Compound; Case; Method; Remark; Ground-state-site segregation energy from an interstitial site in bulk NiSi2 (negative if energetically favourable) [eV]
interstitial N at the Σ11 (113)[1-10] STGB in CaF2-type NiSi2; one solute atom per 0.72 nm²; r2SCAN; not checked against measurements; -1.74